The etch step (*NH)SiF2(CH3) + HF(g) → *NH2 + SiF3(CH3)(g) (HF breaking the last Si-N back bond) on hydroxylated (101) face of α-cristobalite (SiO₂) bearing 4.9 Q³ silanols per nm² (1.63 nm² supercell) was studied in transition-state theory on HSE06-D3(BJ)//r²SCAN+rVV10 (remark: r2SCAN+rVV10 missed its lab check on barriers), where its log10 of the rate of passage through the TS in s⁻¹ per free site from the gas-phase reactant at 1 Torr and 25 °C equals -0.7, its log10 of the rate of passage through the TS in s⁻¹ per free site from the gas-phase reactant at 1 Torr and 250 °C equals 0.4, its log10 of the rate of passage through the TS in s⁻¹ per free site from the gas-phase reactant at 1 Torr and 600 °C equals 1.0, its log10 of the rate constant in s⁻¹ for reaction from the adsorbed state at 25 °C equals 1.9, its log10 of the rate constant in s⁻¹ for reaction from the adsorbed state at 250 °C equals 6.2 and its log10 of the rate constant in s⁻¹ for reaction from the adsorbed state at 600 °C equals 8.5.
the protolytic elimination of HCl from SiCl(OH)₃ + H₂O to form Si(OH)₄ in the gas phase was studied in transition-state theory with Eckart tunneling on PW6B95-D3(BJ)//ωB97X-D3(BJ) (remark: the same calculation in ωB97M-V missed its lab check on rates; part of the path wasn't followed, so the barrier may be higher), where its log10 of the bimolecular rate constant in cm³/(molecule·s) at 100 °C (high-pressure limit) equals -21.6, its log10 of the bimolecular rate constant in cm³/(molecule·s) at 200 °C (high-pressure limit) equals -20.0, its log10 of the bimolecular rate constant in cm³/(molecule·s) at 300 °C (high-pressure limit) equals -19.0 and its log10 of the bimolecular rate constant in cm³/(molecule·s) at 400 °C (high-pressure limit) equals -18.2.
Within r²SCAN+rVV10//rev-vdW-DF2, the surface step N(CH₃)₂* → CH₃NCH₂* + H* on the Si-terminated (011) facet of MnP-structured RhSi (axis convention b < a < c) at 12.6 Si/nm² precoverage (1.58 nm² surface supercell) (remark: the same calculation in rev-vdW-DF2 missed its lab check on clean surfaces' barriers; the surface itself rearranges; the search may have missed a lower arrangement of the layer; the barrier may be too low, as DFT didn't follow the whole path) is found to have an activation energy from the adsorbed reactant of 1.19 eV, a transition-state energy relative to the separately adsorbed products of 1.58 eV and an E_TS(covered) − E_TS(clean), both relative to the gas phase of 0.37 eV.
Within r²SCAN ΔSCF on r²SCAN+rVV10 geometries, a Cl atom (bonded to Mo, and to Si and Co of the surface) of intact adsorbed MoOCl4 on Si-terminated bare CoSi₂(111) surface (outermost trilayer Si-Co-Si) (surface coverage 0.91 nm⁻²) (remark: not checked against measurements; partly dissociated, with a bond stretched by over 18%; at best metastable, as a reacted form is lower) is found to have a BE(Cl 2p3/2) + Φ(adsorbate-free surface) − BE(Cl 2p3/2, Cl bonded to Mo in MoOCl₄ gas) of -1.94 eV, a Cl 2p3/2 BE shift, initial-state part (adsorbate-free surface WF added, reference: Cl bonded to Mo in gas-phase MoOCl₄) of 0.56 eV and a Cl 2p3/2 BE shift due to final-state effects, referenced to Cl bound to Mo in MoOCl₄ vapor (WF of the adsorbate-free surface added to the BE) of -2.50 eV.
diffusion of the pair of substitutional Sn and a vacancy on Si sites along the (114)[1-10] symmetric tilt grain boundary in C11b MoSi2 was studied in RPBE (remark: not checked against measurements; may be too low, as the bulk's cell is small), where its segregation energy of the defect from the MoSi₂ lattice interior (negative = trapped at the boundary) equals -3.68 eV.
the gas-phase ligand-exchange reaction Al(C₂H₅)₂Cl + Zn(C₂H₅)₂ → Al(C₂H₅)₃ + Zn(C₂H₅)Cl was studied in transition-state theory with Eckart tunneling on PW6B95-D3(BJ)//ωB97X-D3(BJ) (remark: not checked against measurements; overstated, as the saddle lies below the reactants), where its log10 of the bimolecular rate constant in cm³/(molecule·s) at 100 °C (high-pressure limit) equals -13.8, its log10 of the bimolecular rate constant in cm³/(molecule·s) at 200 °C (high-pressure limit) equals -14.2, its log10 of the bimolecular rate constant in cm³/(molecule·s) at 300 °C (high-pressure limit) equals -14.4 and its log10 of the bimolecular rate constant in cm³/(molecule·s) at 400 °C (high-pressure limit) equals -14.6.
Within TASK on r²SCAN+rVV10 geometries, Se-site-doped 2H-WSe₂ (P63/mmc) with an atomic ratio Te/(Se + Te) of 2.08% (6.7×10²⁰ cm⁻³) (ordered uncharged dopants in a bulk layered crystal, r2SCAN+rVV10-optimized lattice of the undoped material, spin-orbit effects ignored) (remark: not checked against measurements) is found to have a conduction valley energy at k = K + 0.25(H − K) relative to the CBM in the undoped host of 0.096 eV, a doped-minus-undoped energy of the conduction valley at 0.25 of the way from K to H relative to the conduction band edge of 0.032 eV, a depth of the K valence valley below the VBM, undoped host of 0.222 eV and a doping-induced change in the energy separation between the valence band maximum and the valence valley at K of -0.010 eV.
Within r²SCAN on HSE06 geometries, a complex of a H interstitial defect and a vacancy on the N sublattice in zinc-blende boron nitride (charge +1, spin 1/2, about C3v symmetry, nucleus: B with 4 N at 1.55 to 1.56 Å, 3.51 Å from the atom with the most spin, mean of 3 alike) (remark: in a test radical the isotropic part was over 25% off the all-electron value) is found to have an isotropic ¹¹B hyperfine coupling constant of 7.66 MHz and a ¹¹B anisotropic hyperfine constant b (A∥ = a + 2b) of 1.06 MHz.
Within DFT (r2SCAN), a Zn atom (with a share of the trapped electrons; neighbours O at 1.93, 2.00 and 2.05 Å; nearest metal Zn at 2.53 Å; 3.89 Å from the defect) at interstitial H (charge -1; as a hydroxyl; nearest metals Ga at 2.5 Å, In at 2.7 Å, In at 3.0 Å, Ga at 3.1 Å and Zn at 3.1 Å) in amorphous mixed oxide of indium, gallium and zinc in the atomic proportions 1:2:1 (remark: such values missed their lab check; a learned potential made the glass; it may ionize in a larger cell; metals trap two of the electrons, and in HSE06 such forms are almost never as stable as charge +1) is found to have a ⁶⁷Zn quadrupolar coupling constant C_Q of -13.5 MHz and a quadrupole asymmetry parameter η of 0.86.
Within HSE06 on r²SCAN+rVV10 geometries, polar o-ZrO₂ co-doped on the cation sublattice with Ge (3.12%) and Sn (3.12%) (zero stress, one Zr₃₀GeSnO₆₄ SQS supercell, coherent switching path through the t-phase) is found to have a calculated E_gap (at the transition state) of 5.42 eV.
An O atom (bonded to 1 In, 1 Ga and 1 Zn at 1.82 to 2.09 Å) (the higher in coupling of 2 such) in amorphous In-Ga-Zn oxide (In:Ga:Zn = 3:1:1) (defect-free, quenched sample 8) was studied in LAK on r²SCAN geometries (remark: such values missed their lab check; a learned potential made the glass), where its C_Q(¹⁷O) equals 4.33 MHz.
Within r²SCAN with HSE06 band edges, interstitial Co in MgAl2O4 spinel (space group Fd-3m) (remark: a lower state may be missing) is found to have a lowest stable charge state q of -1 e.
Within a mean-field microkinetic model on RPBE//rev-vdW-DF2 (worse than guessing on published processes), thermal ALD of Cu on Cu(111) from [Cu(Me-amd)]2, then O3, then H2 (doses: 10 Pa for 2 s then 100 Pa for 10 s then 100 Pa for 10 s, with 5 s purges, Me-amd: N,N'-dimethylacetamidinate) (remark: this model missed its lab check; the precursor already loosens a ligand as it lands; the model has no sink for the precursor's carbon, so any that stays limits growth; saturation is unsure, as dense layers rebuild the surface; no growth of Cu, with solid CuO favoured; that may be false, as this functional puts deposition too far uphill) is found to have a net Cu gain per ALD cycle at a substrate temperature of 100 °C of 0.00 atoms/nm² and a net Cu gain per ALD cycle at a substrate temperature of 200 °C of 0.00 atoms/nm².
Sc on Hf's site next to a vacancy of O in monoclinic HfO2 (space group P21/c) (in its lowest form at each charge) was studied in DD-r²SCAN (remark: not checked against measurements), where its relaxation volume in charge state 0 equals -1.1 Å^3.
inward diffusion of F at the W(110) surface (1.8 F atoms/nm², from its most stable site up to 2.15 Å deep to that 2.15 to 4.3 Å deep) was studied in BEEF-vdW on rescaled rev-vdW-DF2 geometries (remark: not checked against measurements; not the effective barrier, as the route passes a lower minimum that would trap the atom), where its transition-state energy relative to the initial state, excluding zero-point energy equals 1.52 eV.
Within hybrid DFT (HSE06), Sn on Ga's site next to a vacancy of As in zinc-blende GaAs (space group F-43m) (net spin 1 μB at charge +1 and 0 μB at charge 0, in a metastable form at charge +1) (remark: one charge is never the lowest (negative U)) is found to have a ΔQ (+1/0) of 7.76 amu^½ Å and a largest atomic displacement between the +1 and 0 charge states of 0.53 angstrom.
The bound C–vacancy pair, with the vacancy on the N site, in HfN (hafnium nitride) (space group Fm3̄m) (C coordinated by 6 Hf) was studied in r²SCAN+rVV10 on rescaled r²SCAN geometries (remark: not checked against measurements), where its binding energy of interstitial carbon to the vacancy excluding ZPE (positive for attraction) equals 6.42 eV and its C–vacancy binding energy (relative to interstitial C, positive for attraction, with r2SCAN ZPE correction) equals 6.42 eV.
a near-interface Si dangling bond with three N back-bonds at Si₃N₄/GaN(11̄00) (4.5 Å into the amorphous Si3N4 from interface 1, Fermi level at the VBM of GaN, against H2 molecules) was studied in DFT (r2SCAN) (remark: one site in one model; not checked against measurements), where its defect formation energy at charge +1, measured from the H-passivated configuration of the site equals -0.96 eV, its defect formation energy at charge 0, measured from the H-passivated configuration of the site equals 1.51 eV and its defect formation energy at charge -1, measured from the H-passivated configuration of the site equals 4.21 eV.
H interstitial near the Si(001) interface with HfSiO₄ (0.2 Å into the amorphous HfSiO4 from interface 2, the lower (001) face of Si against HfSiO4, bonded to 2 Si at charge +1, bonded to 1 Si at charge -1, Fermi level at the VBM of Si, against H2 molecules) was studied in HISS (remark: one site in one model; not checked against measurements), where its E_form(q = +1) equals -0.07 eV, its E_form(q = 0) equals 0.53 eV and its E_form(q = -1) equals 1.59 eV.
Within HSE06+D3(BJ), V_O near the interface of amorphous SiO₂ deposited on monolayer MoS₂ (at a depth of 3.2 Å in amorphous SiO₂ from interface 2, 2-fold coordinated by Si) (remark: one site in one model) is found to have a total spin moment in charge state 0 of 0.00 Bohr magnetons and a R_min(Si-Si) across the vacancy (charge 0) of 2.40 angstrom.
A C atom (in C4H12NSi; bonded to 3 H and C; one of 2 alike) of the adsorbed product of the step O-H* + SiH2(NEt2)2 → O-SiH2(NEt2)* + HNEt2 on hydroxylated anatase TiO₂(001) surface (4.7 terminal OH/nm²) (surface coverage 0.78 nm⁻²) was studied in PBEsol ΔSCF on r²SCAN+rVV10 geometries (remark: its lab check passed, but had no case like this; the real surface's full reconstruction is left out; the product may have lower forms), where its binding energy E_b of the carbon 1s level with respect to the vacuum level of the surface without adsorbates (calibrated to one measured line) equals 289.82 eV.
An O atom (bonded to 2 In and 1 Ga; 3.09 Å from the defect) at an O vacancy (charge +2; the missing O was bonded to 3 Ga; nearest metals Ga at 2.2 Å, Ga at 2.5 Å, Ga at 2.6 Å, Ga at 2.8 Å and Ga at 3.1 Å) in a-InGaO (In:Ga = 2:1) was studied in LAK on r²SCAN geometries (remark: such values missed their lab check; a learned potential made the glass; the structure isn't a minimum in HSE06), where its C_Q(¹⁷O) equals 5.09 MHz.
Within r²SCAN+rVV10, one N2 molecule in HfAl₂O₅ (amorphous) (site of lowest insertion energy in one supercell, nearest atom of the unperturbed glass 2.12 Å from its center, tightest contact N–O 2.40 Å, thermal motion neglected) (remark: a learned potential made the glass; for the intact gas, which may also react with the glass) is found to have a total Bader charge of the molecule of -0.10 e, a molecular bond length d of 1.113 angstrom, a greatest distance moved by any atom of the glass of 0.50 angstrom and a strain energy of the glass network of 0.45 eV.
Within r²SCAN+rVV10, the reaction O-H* + O-SiH3* → (O)2SiH2* + H2 (later ligand exchange; following O-H* + SiH3(NiPr2) → O-SiH3* + HNiPr2; the grafted Si is bonded to one O of the surface) on Si(100)-(2×1) with one Si–OH and one Si–H on every dimer (same-side OH ordering along the row) (1.18 nm² surface cell) (remark: not checked against measurements; may be largely strain) is found to have a reaction energy ΔE with the products at infinite separation of -0.60 eV, an E_adsorbed products − E_reactants, before desorption of -0.64 eV and a ΔE_des (gaseous product) of 0.04 eV.